DFT results

(100) LaRhGe3 surface (I4mm), 4.4 Å film by GGA-PBEsol → surface formation energy 1.17 J/m^2
(110) NaCl surface, 18.1 Å film by PBE+rVV10L (remark: doubtful: it includes the strain energy of another functional's geometry) → surface formation energy 0.41 J/m^2 [experiment: NaCl (Fm-3m): surface energy = 0.3 J/m² (single crystal)]